Calculated properties

compound; space group; system; theory; remark; WF [eV]
BaGa2Ge2 (10-11); P-3m1; slab thickness = 13.4 Å; BLYP; -; 3.12
ordered In0.75Al0.25N (11-20); R-3m; slab thickness = 4.8 Å; DFT-PBEsol; doubtful; 4.56
TaTi2SiC4; P3m1; (11-20) surface, 4.9 Å film; r²SCAN+D3(BJ); -; 3.92
MgIrRhAl (110); F-43m; slab thickness = 8.5 Å; DFT (r2SCAN); -; 4.49